[ωB97X-D3(BJ)] gaseous BMe2(tBu)⁺, doublet, cation of: (tert-butyl)dimethylborane: shortest centre–ligand B–C bond distance = 1.531 Å, max. central atom-ligand distance d(B-C) = 1.978 Å, smallest carbon–boron–carbon angle = 111 deg, max. bond angle C-B-C = 137 deg